Simulation summary

Crystal & Symmetry & System & Theory & Surface energy [J/m²] \\
\hline
(100) Cu₂O surface & Cmcm, orthorhombic & 7.4 Å thick film & r2SCAN & 0.51 \\